DFT results

HSE06@PBE gives AgAlSSe (Cc) (+1.5% biaxial strain in the (010) plane, other dimensions held) a calculated lowest direct bandgap of 2.426 eV.
DFT (PBE) predicts that GaAlSe3 (C2/m) (remark: doubtful: the gap is so narrow that the bands may be crossed or inverted) has a calculated lowest direct bandgap of 0.151 eV.
DFT (PBE) gives As2Cl2Na3V (Fmm2, no. 42) (on the lattice of Na3VP2Cl2) a calculated lowest direct bandgap of 0.541 eV.
r2SCAN meta-GGA predicts that LaScAl2O6 (I-42m) has a calculated lowest direct bandgap of 3.587 eV.